First-principles data

Compound; System; Functional; Remark; Result
clean (111) surface of germanium in its 2×2 adatom reconstruction; neutral Te atom on Ge's site, surface cell area 1.66 nm²; RPBE//r²SCAN+rVV10; "r2SCAN+rVV10 missed its lab check; includes a rearrangement of the surface"; "segregation energy from the sixth atomic layer to an adatom's place (negative if favourable) -2.28 eV; segregation energy from the sixth atomic layer to the top atomic layer (a site that bears an adatom) (negative if favourable) -1.92 eV; segregation energy from the sixth atomic layer to the top atomic layer (a threefold site) (negative if favourable) -2.01 eV; segregation energy from the sixth atomic layer to the second atomic layer (negative if favourable) -1.38 eV; segregation energy from the sixth atomic layer to the third atomic layer (negative if favourable) -0.75 eV"
clean (2×2)-reconstructed GaN(0001̄) with gallium adatoms; neutral Ca atom on Ga's site, surface cell area 1.05 nm²; rev-vdW-DF2//r²SCAN+rVV10; "r2SCAN+rVV10 missed its lab check; the polar slab has an unscreened field"; "segregation energy from the sixth atomic layer to an adatom's place (negative if favourable) -4.07 eV; segregation energy from the sixth atomic layer to the second atomic layer (negative if favourable) -2.42 eV; segregation energy from the sixth atomic layer to the fourth atomic layer (negative if favourable) -0.17 eV"